compound & symmetry & case & functional & remark & result \\
\hline
elemental silicon-I & - & S$_{\mathrm{Si}}$-O$_{\mathrm{i}}$ associate, net spin 1 μB at charge +1 and 0 μB at charge 0, in a metastable form at charge 0 & r²SCAN & such barriers missed their lab check, and real ones can be far lower & E$_{b}$ (Marcus), electron capture, q = +1 0.01 eV; ΔE$_{b}$ for h⁺ capture (Marcus), initial charge state 0 1.78 eV \\
dried amorphous SiO2, with strained, exposed Si and 1.4 free OH per nm² & - & reaction O-H* + InMe3 → O-InMe2* + CH4 (first ligand exchange), 1.45 nm² cell & transition-state theory on HSE06-D3(BJ)//r²SCAN+rVV10 with a CCSD(T) cluster correction & r2SCAN+rVV10 missed its lab check on barriers; may bind too strongly, as part of the slab is held; one patch of a glass that a learned potential made & log10 of the first-order rate constant in s⁻¹ for barrier crossing from the adsorbed state at 100 °C 4.3; log10 of the first-order rate constant in s⁻¹ for barrier crossing from the adsorbed state at 200 °C 5.9; log10 of the first-order rate constant in s⁻¹ for barrier crossing from the adsorbed state at 300 °C 7.0; log10 of the first-order rate constant in s⁻¹ for barrier crossing from the adsorbed state at 400 °C 7.7 \\
single N atom inserted into amorphous Ta$_{50}$C$_{25}$N$_{25}$ & - & in one cell, at the most stable site, with nearby atoms Ta 2.00, Ta 2.11, Ta 2.24, Ta 2.35, Ta 2.37 Å away, without zero-point energy & r²SCAN & not checked against measurements; a most stable site has a host atom moved to another place, and a lower one may have been missed; a learned potential made the glass & ΔE$_{sol}$ per atom from N$_{2}$(g) at the lowest-energy site -1.79 eV \\
bilayer of GaSe-type GaInS2 (S-In-Ga-S from the bottom) on PtSe2 sliding from AbC AccA to AbC BaaB stacking & - & sites lettered from the bottom, anions in capitals, strained to a common lattice & rev-vdW-DF2 & not checked against measurements; sensitive to the choice of valence shells & interlayer binding energy (in AbC AccA stacking) 17.86 meV/Å²; sliding barrier out of AbC AccA stacking 19.23 meV per unit cell; area-normalized sliding barrier for sliding away from AbC AccA stacking 1.602 meV/Å²; sliding energy barrier per cell from AbC BaaB stacking 18.07 meV per unit cell; peak interlayer shear stress out of AbC AccA stacking 382 MPa \\
reaction SiCl$_{2}$CH$_{3}$* → CH$_{3}$* + SiCl$_{2}$* on Si/Ti-terminated C54-TiSi$_{2}$(131) (axes a < b < c) & - & - & rev-vdW-DF2 & - & r(C···Si) of the scissile bond in the transition structure 2.25 Å; rigid-slab imaginary frequency at the first-order saddle point, given as a positive number 242 cm-1; net atomic Bader charges summed over the adsorbate in the transition state -0.82 e; ZPE correction to the forward barrier -0.03 eV \\
orthorhombic Hf$_{0.5}$Zr$_{0.5}$O$_{2}$ sandwiched between two TiN(111) electrodes with 5.6 extra O/nm² & - & added N atom (bonded to 2 Hf at 2.01 to 2.08 Å and 2 Zr at 2.07 to 2.40 Å; 4.0 Å into the orthorhombic Hf0.5Zr0.5O2 from the electrode's outer plane that the polarization points towards) at N on O's site (4.0 Å into the orthorhombic Hf0.5Zr0.5O2 from the electrode's outer plane that the polarization points towards) in a stack & r²SCAN & one small model of the interface; the oxide has a head-to-head domain wall & Bader charge on N in the ground state -1.69 e; electron gain on the core-hole atom in bands within about 1 eV of the Fermi level 0.00 \\
Al2SiO5 on GaN(0001) & - & Ga atom (bonded to 3 N at 1.98 to 2.00 Å; 0.0 Å from the defect's centre; 0.8 Å into the GaN from the interface at the Ga face (0001) of GaN) at a Ga dangling bond (backed by three N) (charge 0; spin moment 1 μB; 0.8 Å into the GaN from the interface at the Ga face (0001) of GaN) in a stack & HSE06 ΔSCF & atoms' shifts narrowly missed their lab check; one small model of the interface; the mean of any spin-split line & Ga 2p binding energy shift referenced to the average in the interior of defect-free GaN -0.19 eV \\
amorphous In-Zn oxide (In:Zn = 2:1) & - & O atom (bonded to 1 In and 3 Zn; 2.63 Å from the defect) at an O vacancy with one H 3.3 Å away (charge -1; as H on metal; the missing O was bonded to 3 In and 1 Zn; the metals nearest to the vacant site are In at 1.8 Å, In at 1.9 Å, In at 2.0 Å, In at 3.4 Å and In at 3.5 Å) & r²SCAN & not checked against measurements; a learned potential made the glass; metals trap two of the electrons, and in HSE06 such forms are almost never as stable as charge +1; without the cell's charged background, about 0.2 eV higher per unit of positive charge; with the core hole its sign may differ & initial-state O 1s core-level shift (CLS) from the mean O binding energy in the defect-free film 0.06 eV; ΔE$_{B}$(O 1s, initial state) with respect to the same site in the defect-free cell 0.06 eV \\
GaN(10$\bar{1}$0) with 6.1 × 10¹⁴ NH$_{2}$ cm⁻² replaced by Cl, starting from one NH$_{2}$ per top Ga and one H per top N & - & reaction NH2(surface) + HCl(g) → Cl(surface) + NH3(g), 0.99 nm² cell & HSE06//r²SCAN+rVV10 & not checked against measurements & integral reaction energy at this coverage, averaged from zero coverage -0.89 eV; mean differential reaction energy over the coverage step from 4.1 per nm² to this coverage -0.61 eV \\
intermediate in the gas-phase formation of Ru(NH2)2Cl4 from RuCl4 and N2H4 via oxidative addition & - & spin singlet, original and newly formed bonds coexisting & ωB97M-V//ωB97X-D3(BJ) & not checked against measurements; a ground state's spin is unsure; spin-contaminated & ΔH_298 with respect to the isolated reactants -118.2 kJ/mol \\
reaction Cu(hfac)(vtms)(g) + 1/2 HCOOH(g) → Cu(s) + Hhfac(g) + vtms(g) + 1/2 CO2(g) & - & Hhfac: hexafluoroacetylacetone (enol), hfac: hexafluoroacetylacetonate, vtms: vinyltrimethylsilane, SiC5H12 & r²SCAN+rVV10//rev-vdW-DF2 & this method missed its lab check, putting depositions too far uphill & reaction energy without zero-point or thermal corrections 0.04 eV; free energy change of the reaction at 200 °C, 1 bar of each gas -0.83 eV; free energy change of the reaction at 300 °C, 1 bar of each gas -1.00 eV; free energy change of the reaction at 400 °C, 1 bar of each gas -1.17 eV \\
RuSi & Pm-3m & in shear on (110) along [001], other stresses relaxed & r²SCAN & - & shear modulus G at small strain 75 GPa \\